PBEsol gives an SnS-type monolayer of GeS (at +2% strain along the zigzag axis with the other axis held, in a form with the polar displacement turned along the zigzag axis, on the polar form's lattice) (remark: not checked against measurements) a total energy with respect to the polar structure of 78.49 meV per 4-atom cell. r²SCAN+rVV10 gives an SnS-type monolayer of SnS (at +4% strain along the armchair axis with the other axis held, in a form with no polar shift, on the polar form's lattice) (remark: not checked against measurements) a total energy with respect to the polar structure of 244.81 meV per 4-atom cell. r²SCAN+rVV10 gives monolayer SnSe in the SnS structure (at +4% strain along the armchair axis with the other axis held, in a form with the cell's two metals shifted opposite ways, on the polar form's lattice) (remark: not checked against measurements) a total energy with respect to the polar structure of 95.61 meV per 4-atom cell. LDA gives an SnS-type monolayer of GeSe (at -1% biaxial strain, in a form with no polar shift, on the polar form's lattice) (remark: not checked against measurements) a total energy with respect to the polar structure of 17.76 meV per 4-atom cell. r²SCAN+rVV10 predicts that monolayer SnTe in the SnS structure (nonpolar phase at the polar phase's lattice constants, under -4% biaxial strain) (remark: not checked against measurements; it has no polar well) has a total energy with respect to the polar structure of 0.00 meV per 4-atom cell.